PBE+D3(BJ) run on BiSbTe3 in Cm finished: E_form = -0.18 eV atom⁻¹
PBE run on Si2CGe in P3m1, (11-20) surface, 7.0 Å film finished: electron affinity χ = 4.36 eV
vdW-DF run on TaWS4 in P-6m2, hexagonal, iodine dopant on a sulfur site (next to 3 Ta), 1/16 substitution finished: density of states N(E) averaged over approximately E_F ± 0.4 eV = 0.253 states/eV per atom
HSEsol run on Al4PAs2Sb in R3m, rhombohedral finished: calculated smallest valence-to-conduction band gap at the same k-point = 1.357 eV
r2SCAN run on Sn3SSe5, 2D sheet (remark: doubtful) finished: IP = 6.33 eV
PET-MAD-S 1.6+D3(BJ) (machine-learned potential) run on ordered Al0.25In0.75Se in P1, triclinic, 2D sheet, number of layers: 2 finished: cleavage energy = 0.37 J m-2
PBEsol run on Hf3TiS4Se4 in P3m1, trigonal, neutral sulfur on the selenium site (site 1 of 4), pure-element reservoirs, 48-atom supercell (remark: doubtful: it includes the strain energy of another functional's geometry) finished: E_form = -0.44 eV
r2SCAN+D3(BJ) run on ZrPtS2Se2 in Pm, sheet, 2 layers finished: calculated smallest valence-to-conduction band gap at the same k-point = 0.880 eV